| Compound | Case | Functional | Remark | Result |
|---|---|---|---|---|
| an As dangling bond (backed by one As, one Ga and one In) near the interface of Al2O3 on As-terminated In0.5Ga0.5As(001) | 1.4 Å into the In0.5Ga0.5As from interface 2, the lower As-terminated (001) face of In0.5Ga0.5As against Al2O3, total charge 0, reaction: As-H → H in one of that atom's back bonds | RPBE + transition-state theory with a kT/h prefactor | one path at one site in one model; the bonds that change differ from those named; the reactants have a lower arrangement; not checked against measurements | common logarithm of the forward rate coefficient in s⁻¹, with zero-point correction, at 125 °C 8.3; common logarithm of the forward rate coefficient in s⁻¹, with zero-point correction, at 400 °C 10.4 |
| a Si dangling bond (backed by two Si and one O) near the interface of HfSiO4 on Si(001) | 0.7 Å into the Si from interface 1, the upper (001) face of Si against HfSiO4, total charge +1, reaction: Si-H + H on an anion → bare Si + H2 | HSE06 + transition-state theory with a kT/h prefactor | one path at one site in one model; the reactants have a lower arrangement; this method missed its lab check | common logarithm of the forward rate coefficient in s⁻¹, with zero-point correction, at 125 °C 6.1; common logarithm of the forward rate coefficient in s⁻¹, with zero-point correction, at 400 °C 9.1 |
| Si DB backed by three O atoms near the Si0.75Ge0.25(110)/SiO2 interface, Si0.75Ge0.25 strained to Si | 4.3 Å into the amorphous SiO2 from interface 2, total charge 0, reaction: Si-F + H2O → Si-OH + HF | HISS + transition-state theory with a kT/h prefactor | one path at one site in one model; not checked against measurements | common logarithm of the forward rate coefficient in s⁻¹, with zero-point correction, at 125 °C -3.2; common logarithm of the forward rate coefficient in s⁻¹, with zero-point correction, at 400 °C 3.6; log10(k_rev/s⁻¹) with zero-point energy correction at 125 °C 3.4; log10(k_rev/s⁻¹) with zero-point energy correction at 400 °C 7.5 |
| O vacancy near the interface of SiO2 on relaxed Si0.25Ge0.75(001) | 1.4 Å into the amorphous SiO2 from interface 1, total charge 0, reaction: Si-Si + H2 → Si-H + H-Si | r2SCAN+rVV10 + transition-state theory with a kT/h prefactor | one path at one site in one model; the reactants have a lower arrangement; not checked against measurements | common logarithm of the forward rate coefficient in s⁻¹, with zero-point correction, at 125 °C -19.5; common logarithm of the forward rate coefficient in s⁻¹, with zero-point correction, at 400 °C -6.0 |
| O vacancy near the interface of SiO2 on a Si0.5Ge0.5(001) layer strained to the Si lattice | 0.9 Å into the Si0.5Ge0.5 from interface 1, total charge 0, reaction: among the atoms of Si-Si + NH3, a step that breaks N-H and forms Si-H | RPBE + transition-state theory with a kT/h prefactor | one path at one site in one model; a more direct path may be much lower; not checked against measurements | common logarithm of the forward rate coefficient in s⁻¹, with zero-point correction, at 125 °C 7.4; common logarithm of the forward rate coefficient in s⁻¹, with zero-point correction, at 400 °C 9.9; log10(k_rev/s⁻¹) with zero-point energy correction at 125 °C 4.5; log10(k_rev/s⁻¹) with zero-point energy correction at 400 °C 8.2 |
| SiO2 on Si(001) | Si dangling bond (backed by three Si, a centre of the Pb family) near the interface, 0.9 Å into the Si from interface 1, total charge 0, reaction: Si-F + H2O → Si-OH + HF | r2SCAN + transition-state theory with a kT/h prefactor | one path at one site in one model; the reactants have a lower arrangement; not checked against measurements | common logarithm of the forward rate coefficient in s⁻¹, with zero-point correction, at 125 °C 2.9; common logarithm of the forward rate coefficient in s⁻¹, with zero-point correction, at 400 °C 7.2 |